Crystal & Symmetry & Case & Theory & Density of states within about 0.2 eV of the Fermi level [states/eV per atom] & Mean Fermi velocity [10⁵ m/s] & Spin polarisation near the Fermi level [%] & Largest spin moment on one atom [μB] \\
\hline
Heusler MnRu2Si & Fm-3m & +3% biaxial strain in the (001) plane, other dimensions held & GGA-PBE & 0.610 & 2.868 & 94.66 & 2.924 \\